According to transition-state theory on rev-vdW-DF2//r2SCAN+rVV10, the reaction Si(OH)(OtBu)3 → Si(OH)(OtBu)2* + OtBu* (Si(OH)(OtBu)3 = tris(tert-butoxy)(hydroxy)silane) on bare tungsten(110) (1.13 nm² supercell, gas pressure 10 Pa) (remark: this method missed its lab check on sticking probabilities; crowded by its periodic images; with estimated vibrations) has a log10 kr (reverse reaction, kr in s⁻¹) at 250 °C of -0.1 and a log10 of the probability of reaction per gas-surface collision at 250 °C of 0.0.
According to transition-state theory on rev-vdW-DF2//r2SCAN+rVV10, the reaction MoCl5 → MoCl4* + Cl* at a full inhibitor layer of butylphosphonic acid (bound by BuPO3H2 → PC4H10O3* + H*; 3.8 per nm²), less one molecule per cell, on bare C54-phase TiSi2(001) (1.57 nm² supercell, gas pressure 10 Pa) (remark: not checked against measurements; an unconfirmed saddle; other bonds change too; the slab has a lower form; with estimated vibrations) has a log10 kr (reverse reaction, kr in s⁻¹) at 400 °C of 6.4 and a log10 of the probability of reaction per gas-surface collision at 400 °C of 0.0.
According to transition-state theory on optB88-vdW//r2SCAN+rVV10, the reaction RuCp2 → C10H9Ru* + H* (by C-H scission, on the surface's metal atoms; RuCp2 = bis(cyclopentadienyl)ruthenium) at a full inhibitor layer of bis(dimethylamino)dimethylsilane (bound by SiMe2(NMe2)2 → SiC4H12N* + C2H6N*; 1.1 per nm²), less one molecule per cell, on clean TiN (100) facet (1.78 nm² supercell, gas pressure 10 Pa) (remark: not checked against measurements; an unconfirmed saddle; other bonds change too; with estimated vibrations) has a log10 kr (reverse reaction, kr in s⁻¹) at 250 °C of 9.6.
According to transition-state theory on HSE06-D3(BJ)//r2SCAN+rVV10, the reaction WF6 → WF5* + F* at a full inhibitor layer of bis(dimethylamino)dimethylsilane (bound by SiMe2(NMe2)2 + H* → SiC4H12N* + C2H7N; 1.8 per nm²) on a-Al2O3 (7.2 OH/nm²) (1.11 nm² supercell, gas pressure 10 Pa) (remark: not checked against measurements; a product has no bond to the surface, and might desorb; a surface atom is drawn up, over an unknown barrier; from a constrained structure, not a true saddle; one patch of a glass that a learned potential made; other bonds change too; the slab has a lower form; the top may be a constrained point on the way into the layer; with estimated vibrations) has a log10 kr (reverse reaction, kr in s⁻¹) at 400 °C of -3.3.
At the transition-state theory on ωB97M-V//r2SCAN+rVV10 level, the reaction [C5H7O2]* + Hf(MeCp)2Me(OMe) → Me* + [C5H7O2]Hf(MeCp)2(OMe)* (Hf(MeCp)2Me(OMe) = methoxo(methyl)bis(methylcyclopentadienyl)hafnium) at a full inhibitor layer of acetylacetone (enol) (bound by Hacac + OH* → C5H7O2* + H2O; 3.3 per nm²) on a-HfO2 (6.7 OH/nm²) (1.19 nm² supercell, gas pressure 10 Pa) (remark: not checked against measurements; a product has no bond to the surface, and might desorb; an unconfirmed saddle; one patch of a glass that a learned potential made; with estimated vibrations) shows a log10 kr (reverse reaction, kr in s⁻¹) at 250 °C of -0.2.
At the transition-state theory on optB88-vdW//r2SCAN+rVV10 level, the reaction C4H9S* → C4H8 + SH* at a full inhibitor layer of butanethiol (bound by BuSH → C4H9S* + ½ H2; 5.7 per nm²) on bare ruthenium(0001) (simulation cell cross-section 1.57 nm²) (remark: r2SCAN+rVV10 missed its lab check on layers' densities and losses; a lower path may exist; the product isn't quite the equation's; with estimated vibrations) shows a log10 kr (reverse reaction, kr in s⁻¹) at 250 °C of 3.5.
At the transition-state theory on ωB97M-V//r2SCAN+rVV10 level, the reaction Ru(acac)2(CO)2 → Ru(acac)2(CO)* + CO (Ru(acac)2(CO)2 = bis(acetylacetonato)dicarbonylruthenium) at a full inhibitor layer of acetic acid (bound by AcOH + OH* → C2H3O2* + H2O; 3.4 per nm²) on a-SiO2 (4.1 OH/nm²) (1.45 nm² supercell, gas pressure 10 Pa) (remark: not checked against measurements; an unconfirmed saddle; one patch of a glass that a learned potential made; the slab has a lower form; with estimated vibrations) shows a log10 kr (reverse reaction, kr in s⁻¹) at 250 °C of 10.1 and a log10 of the probability of reaction per gas-surface collision at 250 °C of -14.0.
At the transition-state theory on optB88-vdW//r2SCAN+rVV10 level, the reaction [C5H7O2]* + Zr(NMe2)4 → NMe2* + [C5H7O2]Zr(NMe2)3* (Zr(NMe2)4 = tetrakis(dimethylamido)zirconium) at a full inhibitor layer of acetylacetone (enol) (bound by Hacac → C5H7O2* + ½ H2; 2.7 per nm²), less one molecule per cell, on bare Cu(111) (1.48 nm² cell, gas at 10 Pa) (remark: not checked against measurements; a product has no bond to the surface, and might desorb; from a constrained structure, not a true saddle; with estimated vibrations) shows a log10 kr (reverse reaction, kr in s⁻¹) at 250 °C of 5.8.
According to transition-state theory on optB88-vdW//r2SCAN+rVV10, the reaction Hf(NMe2)4 → C8H23HfN4* + H* (by C-H scission; Hf(NMe2)4 = tetrakis(dimethylamido)hafnium) at a full inhibitor layer of butanal (bound by butanal → C4H7O* + ½ H2; 5.9 per nm²), less one molecule per cell, on bare molybdenum(110) (1.54 nm² supercell, gas pressure 10 Pa) (remark: not checked against measurements; a product has no bond to the surface, and might desorb; with estimated vibrations) has a log10 kr (reverse reaction, kr in s⁻¹) at 250 °C of 1.7.
At the transition-state theory on r2SCAN+rVV10 level, the reaction N-H* + Mo(NMe2)4 → N-Mo(NMe2)3* + HNMe2 (Mo(NMe2)4 = tetrakis(dimethylamido)molybdenum) at a full inhibitor layer of acetic acid (bound by AcOH + NH2* → C2H3O2* + NH3; 4.3 per nm²), less one molecule per cell, on amorphous Si3N4 with 4.3 NH2 and 4.3 NH per nm² (1.16 nm² cell, gas at 10 Pa) (remark: not checked against measurements; its edge-sharing tetrahedra may be unusually reactive; its electronic state is in doubt; one patch of a glass that a learned potential made; the slab has a lower form; with estimated vibrations) shows a log10 kr (reverse reaction, kr in s⁻¹) at 250 °C of 0.0.